Calculated properties

According to r2SCAN+rVV10//rev-vdW-DF2, C2(ads) → 2 C(ads) on CoSi(100) (Co/Si termination) (remark: not checked against measurements; the surface itself rearranges; the slab's lower magnetic state isn't used) has a reaction energy (each species adsorbed separately) of 1.43 eV.
According to RPBE//rev-vdW-DF2, the surface reaction between MoO<sub>2</sub>Cl<sub>2</sub>* and AlH<sub>3</sub>* giving AlH<sub>3</sub>Cl* and MoO<sub>2</sub>Cl* on molybdenum (110) (remark: this method puts whole depositions too far uphill; a bond is so stretched that an adsorbate may be little more than its pieces) has a reaction energy (each species adsorbed separately) of -0.25 eV.
At the HSE06-D3(BJ)//r2SCAN+rVV10 level, the reaction H* + H* → H2(g) (recombinative desorption) at neighbouring atoms of two dimers in one row (Ge-H and Ge-H) on otherwise clean Ge(001)-2x1, the first atom's dimer partner being one C atom (surface cell area 2.56 nm²) (remark: not checked against measurements; a structure isn't fully relaxed; its electronic state is in doubt) shows a reaction energy (to the adsorbed products, before desorption) of 1.25 eV.
At the RPBE//rev-vdW-DF2 level, the elementary step SiHCl* → SiCl* + H* over the silicon-terminated (021) facet of C49-phase TiSi<sub>2</sub> (axis convention a < c < b) (remark: not checked against measurements) shows a reaction energy (each species adsorbed separately) of -0.42 eV.
At the optB88-vdW//rev-vdW-DF2 level, the reaction RuCl2(CO)3* → RuCl2(CO)2* + CO* on Al-terminated RuAl(100) (remark: this method puts whole depositions too far uphill) shows a reaction energy (each species adsorbed separately) of -0.11 eV.
At the RPBE//rev-vdW-DF2 level, the surface reaction CHCHCCHC(ads) + O(ads) → CCHCCHC(ads) + OH(ads) on Ni(111) (remark: not checked against measurements) shows a reaction energy (each species adsorbed separately) of 0.38 eV.
At the optB88-vdW//rev-vdW-DF2 level, the reaction cyclo[CCCHCHCH]* → CHCHCHCC* on Ni/Si-terminated NiSi(111) precovered with 13.0 Si per nm² (1.16 nm² surface supercell) (remark: not checked against measurements) shows a reaction energy (each species adsorbed separately) of 1.02 eV.
According to HSE06-D3(BJ)//r2SCAN+rVV10, the reaction OH* + H2 → H* + H2O on amorphous MoO3 with 4.1 OH per nm² (a model of molybdenum's native oxide) (1.46 nm² cell) (remark: not checked against measurements; one patch of a glass that a learned potential made) has a reaction energy (from the separated reactants to the adsorbed products) of 1.04 eV.